DFT results

hybrid DFT (HSE06) gives Cs2I3Br (Cm) (remark: doubtful: the cell and its end members may not have kept one structure) an energy of mixing from CsBr2 and CsI2 in the C2/m structure of -23.25 meV/atom.

GAM predicts that Ga substituting for Al (site 1 of 2) in Co2NiCuAl4 (Amm2) (1 in 16) has a substitution energy of -0.02 eV.